Ge(100)-(2×1):Cl (one Cl on each dimer atom) with 0.8 Cl per nm² replaced by F, removal of one surface atom as GeF(g), 1.28 nm² cell by RPBE//r²SCAN+rVV10 (remark: not checked against measurements; an upper bound) => removal energy of the most easily removed site found, with surface species providing any ligands 3.32 eV
amorphous InGaZnO4 surface at a coverage of 6.9 OH per nm², C atom (in C2H6AlO; bonded to 3 H and C) of the adsorbed product of the step O-AlEt2* + H2O → O-AlEt(OH)* + C2H6 (earlier: AlEt3 monomer binds at O-H and loses Et as C2H6), coverage 0.86 per nm² by PBEsol ΔSCF on r²SCAN+rVV10 geometries (remark: not checked against measurements; one small patch, and a learned potential made the glass; the surface is metastable, as it has a lower form; the product may have lower forms) => C 1s binding energy shift relative to C bonded to 3 H and C in gas-phase AlEt3 -1.20 eV
polar orthorhombic HfO2 in Pca2_1, Sr_Hf-Sr_Hf pair, charge -1, spin 1/2, about C1 symmetry, nucleus: Hf with 7 O at 2.04 to 2.22 Å, 2.1 Å from the atom with the most spin by PBEsol on HSE06 geometries (remark: the electron may be partly the host's own; the isotropic part lacks core polarization) => A_iso(¹⁷⁷Hf) -17.5 MHz, ¹⁷⁷Hf dipolar HFC A_dip (A∥ = A_iso + 2A_dip) 1.20 MHz
polar orthorhombic (Pca21) HfO2 with S on 3.12% of the anion sites, stress-free, Hf32O62S2 cell, uniform polarization reversal with oxygen crossing the cation planes, through Pbcm by HSE06 on r²SCAN+rVV10 geometries (remark: not checked against measurements) => ferroelectric switching barrier 142.2 meV per formula unit
free h-BN monolayer in vacuum, one impact of a neutral 50 eV Ar atom, incident at 30° from the normal, on a line that passes 1.61 Å from B at the top and 0.39 Å from N at the top, slab at 0 K by RPBE on r²SCAN geometries (remark: not checked against measurements; one trajectory, not a mean) => total-energy difference, final state (relaxed slab, departed species at rest) minus initial state (undisturbed slab, free projectile) 11.95 eV
4H-SiC in P63mc, C on Si's site next to Cl on C's site, on the hexagonal site of C and the quasi-cubic site of Si, net spin 0 μB at charge +3 and 1 μB at charge +2, in a metastable form at charge +2 by HISS => configuration-coordinate difference ΔQ between the q = +3 and q = +2 equilibrium geometries 0.68 amu^½ Å, largest atom displacement on changing charge state, +3/+2 0.07 Å
CF3CHCHC(CF3)O* on Al/Cu-terminated θ-CuAl2(101) by r²SCAN+rVV10//rev-vdW-DF2 (remark: the same calculation in rev-vdW-DF2 missed its lab check; the surface itself rearranges) => energy of adsorption (negative = exothermic) -2.52 eV, formation energy ΔEf with respect to gaseous H2O, CH4, HF and H2 7.85 eV
pristine Ru(0001), band of the symmetric Ru-C stretch of C bonded to two C and three Ru (mixed with the Ru-C stretch of CH bonded to two C and Ru; one mode per cell) at the reacting site after the step C5H5* → C5H4* + H* (earlier: Cp is adsorbed alone), 1.0 nm² cell by rev-vdW-DF2 (remark: not checked against measurements; the product may have lower forms) => IR intensity per cell with the field normal to the surface 2.0 km/mol
clean (110) facet of RuAl, ordered monolayer of the amine C4H11N (R-NH2 → RNH2*, R = butyl), 5.32 molecules per nm², 2 per cell by optB88-vdW on rev-vdW-DF2 geometries (remark: not checked against measurements; r2SCAN+rVV10's magnetism here may be an artefact) => average reaction energy per adsorbate (uncoated surface and gas as reference, negative = favourable) -1.27 eV
amorphous mixed oxide of indium, gallium and zinc in the atomic proportions 1:1:2, Ga atom (bonded to 4 O; 3.06 Å from the defect) at interstitial H (charge +1; as a hydroxyl; nearest metals Zn at 2.4 Å, Zn at 2.4 Å, Zn at 2.5 Å, In at 2.7 Å and Zn at 2.8 Å) by LAK on r²SCAN geometries (remark: such values missed their lab check; a learned potential made the glass; includes a lasting rearrangement of the glass) => gallium-71 quadrupolar coupling C_Q 14.6 MHz
gaseous Mn(OAc)2, name: bis(acetato)manganese by G0W0@ωB97X-D3(BJ)//ωB97X-D3(BJ) (remark: not checked against measurements) => EB of occupied level 13 (numbered from the HOMO, degenerate levels grouped) 14.6 eV, EB of occupied level 14 (numbered from the HOMO, degenerate levels grouped) 16.1 eV, EB of occupied level 15 (numbered from the HOMO, degenerate levels grouped) 16.3 eV, EB of occupied level 16 (numbered from the HOMO, degenerate levels grouped) 16.6 eV, EB of occupied level 17 (numbered from the HOMO, degenerate levels grouped) 18.5 eV, EB of occupied level 18 (numbered from the HOMO, degenerate levels grouped) 24.3 eV
CuF(hfac) + e⁻ → CuF + hfac⁻ (gas-phase DEA), hfac: hexafluoroacetylacetonato by B2GP-PLYP-D3(BJ)//ωB97X-D3(BJ) (remark: not checked against measurements) => thermochemical threshold Eth(0 K) -1.26 eV
monoclinic Ga2O3, Ca_Ga-V_Ga pair, on the Ga site with 4 O neighbours at a mean 1.84 Å and the Ga site with 6 O neighbours at a mean 2.00 Å, net spin 1 μB at charge +1 and 2 μB at charge 0 by HISS (remark: the same atoms are lower as another defect; the spin is unsure; may be a broken-symmetry spin state; the host also self-traps holes; such barriers missed their lab check, and real ones can be far lower) => hole capture barrier Eb (classical, CCD, initial charge state q = 0) 0.02 eV, Eb (Marcus), hole capture, q = 0 0.01 eV
bare Mo(110), band of the antisymmetric Mo-N stretch of NH2 bonded to two Mo (2 modes per cell) at the reacting site after the step N2H4 → NH2* + NH2* (N2H4 dissociates at its N-N bond), 1.1 nm² cell by r²SCAN+rVV10 (remark: such values missed their lab check in r2SCAN+rVV10; the product may have lower forms) => intensity-weighted average harmonic wavenumber 338 cm⁻¹, harmonic frequency with H replaced by D 317 cm⁻¹
GaN, layered hexagonal, buckling suppressed by constraint, cation-site dopants Ca (8.33%) and Si (8.33%), clamped to the wurtzite phase's (0001) plane at 0% biaxial strain, one quasi-random Ga40Ca4Si4N48 cell by PBEsol (remark: not checked against measurements) => unit-cell parameter a 3.206 Å, unit-cell edge c 5.039 Å
baddeleyite (ZrO2), point defect Cr_Zr, charge +1, spin 1/2, about C1 symmetry, nucleus: O with 1 Cr at 1.84 Å and 2 Zr at 2.11 to 2.13 Å, 1.84 Å from the atom with the most spin by HSE06 => isotropic ¹⁷O hyperfine constant A_iso 4.07 MHz, axial component of the ¹⁷O hyperfine tensor, (A∥ − A_iso)/2 -6.03 MHz, CQ(¹⁷O) -4.01 MHz, asymmetry parameter η 0.09, local spin population from Voronoi analysis -0.018 electrons, s contribution to the site's PAW-sphere spin magnetisation -0.001 electrons
hafnon (HfSiO4), Si_Hf-H_i pair, charge +2, spin 1/2, about C1 symmetry, nucleus: Si with 4 O at 1.58 to 1.67 Å, 1.67 Å from the atom with the most spin by PBEsol on HSE06 geometries (remark: the isotropic part lacks core polarization) => isotropic hyperfine constant a(²⁹Si) 22.2 MHz, b(²⁹Si) (A∥ = a + 2b) -0.46 MHz
GaN (gallium nitride), Fe_Ga-S_N pair, in its lowest form at each charge by r2SCAN (remark: not checked against measurements) => lowest eigenvalue of the elastic dipole tensor in charge state 0 (positive for lattice expansion) 15.2 eV, P2 (q = 0), elastic dipole tensor eigenvalue with P1 ≤ P2 ≤ P3 (positive for expansion) 16.4 eV, largest principal value of the elastic dipole tensor in charge state 0 (positive for lattice expansion) 17.6 eV
the reaction SiIOCH(CH2N(CH3)2)(CH3)* → dmap* + SiI* on Ni/Si-terminated NiSi(010) (axes b < a < c), dmap: 1-dimethylamino-2-propoxide by optB88-vdW//rev-vdW-DF2 (remark: not checked against measurements) => reaction energy with each species adsorbed separately -0.28 eV
atomic O adsorbate/Ir(100) system by RPBE//rev-vdW-DF2 (remark: the same calculation in rev-vdW-DF2 missed its lab check) => formation energy ΔEf with respect to gaseous H2O and H2 0.67 eV
single Cu adatom at a close-packed step of Nb(110) by transition-state theory on r²SCAN+rVV10 with PBEsol's prefactor (remark: this method missed its lab check on barriers; the program warned about an electronic state; the slab's magnetism may be an artefact) => single-path hop rate of a step-attached adatom along the step foot at 25 °C 4e+06 s⁻¹, single-path hop rate of a step-attached adatom along the step foot at 100 °C 5.8e+07 s⁻¹, single-path hop rate of a step-attached adatom along the step foot at 250 °C 1.2e+09 s⁻¹, single-path hop rate of a step-attached adatom along the step foot at 400 °C 6.7e+09 s⁻¹
zinc-blende InP in F-43m, Bi on In's site, net spin 0 μB at charge +2 and 1 μB at charge +1 by r2SCAN (remark: such values missed their lab check) => lattice relaxation energy in charge state +2, starting from the relaxed structure of charge state +1 0.16 eV, dimensionless Huang–Rhys coupling constant S for the defect relaxing in charge state +2 from its charge +1 geometry 6.5, effective harmonic phonon energy of the q = +2 potential energy curve in the +2/+1 configuration coordinate diagram 22 meV, lattice relaxation energy in charge state +1, starting from the relaxed structure of charge state +2 0.18 eV, dimensionless Huang–Rhys coupling constant S for the defect relaxing in charge state +1 from its charge +2 geometry 7.1, effective harmonic phonon energy of the q = +1 potential energy curve in the +2/+1 configuration coordinate diagram 23 meV
amorphous indium gallium oxide (1:5 In:Ga) with one O replaced by F, at an O site originally bonded to Ga at 1.85 Å, Ga at 1.85 Å, Ga at 1.89 Å by DD-PBE0 (remark: a learned potential made the glass; not checked against measurements; one site in one model; one of its charges may have a lower form; the ion has left its site, so it's more like an interstitial near a neutral vacancy; includes a lasting rearrangement of the glass) => trap depth Ec − Et (+1/-1) 0.07 eV
bare Co(0001), band of the N-H stretch of NH bonded to C and two Co (one mode per cell) at the reacting site after the step aniline → NHPh* + H* (aniline dissociates at a bond to H), 0.8 nm² cell by r²SCAN+rVV10 (remark: such values missed their lab check in r2SCAN+rVV10; the product may have lower forms) => harmonic vibrational frequency 3358 cm⁻¹, anharmonic wavenumber estimated from a Morse potential 3184 cm⁻¹, harmonic frequency with H replaced by D 2454 cm⁻¹